| compound | case | method | spin population summed over all Be atoms [electrons] | spin population summed over all Ga atoms [electrons] | spin population summed over all N atoms [electrons] |
|---|---|---|---|---|---|
| GaN (gallium nitride) | Be incorporated on the Ga sublattice, q = 0, S = 1/2, approximately C_3v symmetry | DD-PBE0 on HSE06 geometries | 0.01 | -0.01 | 1.00 |